ωB97M-V//ωB97X-D3(BJ) gives gaseous Nb(OEt)4 (name: tetraethoxoniobium) a Nb 4d character of the vertically ionized orbital of 69 %, an O 2p character of the vertically ionized orbital of 14 %, a Nb 5s character of the vertically ionized orbital of 10 % and an RMS radius of the orbital vacated by vertical ionization of 1.5 Å.
ωB97M-V//ωB97X-D3(BJ) gives gaseous NbO(OH) (name: hydroxooxoniobium) a Nb 4d character of the vertically ionized orbital of 80 %, an O 2p character of the vertically ionized orbital of 11 %, an ionized-orbital character not attributable to occupied free-atom shells (vertical ionization) of 8 % and an RMS radius of the orbital vacated by vertical ionization of 1.4 Å.
ωB97M-V//ωB97X-D3(BJ) predicts that gaseous Nb(SH)2 (name: bis(sulfanyl)niobium) has a Nb 4d character of the vertically ionized orbital of 56 %, a Nb 5s character of the vertically ionized orbital of 34 %, a S 3p character of the vertically ionized orbital of 5 % and an RMS radius of the orbital vacated by vertical ionization of 1.6 Å.
ωB97M-V//ωB97X-D3(BJ) predicts that gaseous Nb(OMe)3 (name: trimethoxoniobium) has a Nb 4d character of the vertically ionized orbital of 66 %, a Nb 5s character of the vertically ionized orbital of 30 % and an RMS radius of the orbital vacated by vertical ionization of 1.6 Å.
ωB97M-V//ωB97X-D3(BJ) gives gaseous NbCl3 (name: niobium trichloride) a Nb 4d character of the vertically ionized orbital of 74 %, a Cl 3p character of the vertically ionized orbital of 21 %, an ionized-orbital character not attributable to occupied free-atom shells (vertical ionization) of 5 % and an RMS radius of the orbital vacated by vertical ionization of 1.5 Å.
ωB97M-V//ωB97X-D3(BJ) predicts that gaseous Nb(NtBu)F2 (name: (tert-butylimido)difluoroniobium) has a Nb 4d character of the vertically ionized orbital of 66 %, a Nb 5s character of the vertically ionized orbital of 24 %, an ionized-orbital character not attributable to occupied free-atom shells (vertical ionization) of 5 % and an RMS radius of the orbital vacated by vertical ionization of 1.5 Å.
ωB97M-V//ωB97X-D3(BJ) predicts that gaseous NbBr2 (name: niobium dibromide) has a Nb 4d character of the vertically ionized orbital of 51 %, a Nb 5s character of the vertically ionized orbital of 39 %, a Br 4p character of the vertically ionized orbital of 6 %, an ionized-orbital character not attributable to occupied free-atom shells (vertical ionization) of 4 % and an RMS radius of the orbital vacated by vertical ionization of 1.6 Å.